HSE run on Ge hopping along Si³⁺-O-Si⁴⁺ at a Si(001)/SiO2 interface, model A (across 1: Si-O-Si 118°) finished: form. energy w.r.t. the atom in c-Si = 4.34 eV, site energy difference (final site minus initial site) = 0.430 eV, E_mig = 0.45 eV
r2SCAN (VASP, relaxed, arrangements: 2, mesh: 1, repeats: 2x1x1) run on beryllium diffusion via O-Si⁴⁺-O around site 80 in amorphous SiO₂ model A (Si-O-Si bond angles of 138° and 171°) finished: form. energy w.r.t. the atom in c-Si = 0.09 eV
r2SCAN (VASP, on a learned potential's structure, mesh: 2) run on Si⁰–Si²⁺–O migration pathway for boron at the interface of (001)-oriented silicon with SiO₂ (model B, entry 20: Si–Si = 2.36 Å, Si–O–Si = 142°) finished: form. energy w.r.t. the atom in c-Si = 3.26 eV
HSE06 (VASP, on relaxed structures, arrangements: 3) run on oxygen diffusing via Si⁰–Si³⁺–O at the SiO₂/Si(111) interface (model E, entry 33, Si–Si bond length 2.43 Å, Si–O–Si bond angle 131°) finished: form. energy w.r.t. the atom in c-Si = -2.00 eV
HSE run on elementary tellurium diffusion step via As–Si⁴⁺–CH₂ around site 31 of the amorphous SiO₂ network (model E, substitutional As and CH₂ at O positions, 120° and 120° Si–O–Si angles) finished: form. energy w.r.t. the atom in c-Si = -1.74 eV, site energy difference (final site minus initial site) = 1.56 eV, E_mig = 3.54 eV
r2SCAN (CP2K, relaxed, arrangements: 3) run on arsenic diffusing across Si³⁺–O–Ge bridge 6 (Ge on a Si³⁺ site, ∠Si–O–Si = 137°) in model B of the Si(001)/SiO₂ interface finished: form. energy w.r.t. the atom in c-Si = 3.97 eV
r2SCAN (CP2K, relaxed, cutoff ry: 1600, force limit: 0.03) run on Si jump around site 8 (Si-O-Si bond angles of 133° and 130°) along O-Si⁴⁺-O in Si(110)/SiO₂ interface model C strained by +3.2% finished: form. energy w.r.t. the atom in c-Si = 4.23 eV
HSE06 (VASP, on a learned potential's structure, mesh: 2) run on Ge hopping along Si²⁺-O-C(for Si³⁺) at a Si(110)/SiO2 interface, model D (across 12: Si-O-Si 134°) finished: form. energy w.r.t. the atom in c-Si = 2.46 eV
HSE run on Si diffusion along the Si⁰-Si²⁺-O path with its Si⁰ replaced by B at the SiO₂/Si(110) interface (model D, entry 25, Si-Si bond length 2.35 Å, Si-O-Si bond angle 134°) finished: form. energy w.r.t. the atom in c-Si = 1.56 eV, site energy difference (final site minus initial site) = 1.43 eV, E_mig = 1.44 eV
r2SCAN (CP2K, on a learned potential's structure) run on Ca hop via O–Si⁴⁺–O in a-SiO₂ (model A, site 98, θ(Si–O–Si) = 142°, 140°, strain ε = +2.0%) finished: form. energy w.r.t. the atom in c-Si = -0.85 eV
HSE run on Pb diffusion hop via O-Ge-O, with Ge on the Si⁴⁺ site, in SiO₂/Si(111) interface model A (around site 1, ∠Si-O-Si = 117° and 117°) finished: form. energy w.r.t. the atom in c-Si = 0.7 eV, site energy difference (final site minus initial site) = 0.580 eV
HSE run on H hopping along As(for O)-Si⁴⁺-CH2(for O) in amorphous SiO2, model B (around 25: Si-O-Si 128° and 129°) finished: form. energy w.r.t. the atom in c-Si = -2.77 eV